bare a-InGaZnO$_4$, surface Ga atom (bonded to H and 3 O; 1.9 Å below the adsorbate-free surface's top heavy atom) beside reacted trisilylamine (split into H8NSi3 (on O and Zn) and H (on Ga)), θ = 0.86 nm⁻² by r²SCAN ΔSCF on r²SCAN+rVV10 geometries (remark: its lab check passed, but had no case like this; one small patch, and a learned potential made the glass; its calibration, in a metal, may not carry over; other products may be lower) -> core-level Ga 2p3/2 binding energy (from the vacuum level of the adsorbate-free surface, calibrated to one measured line) 1122.99 eV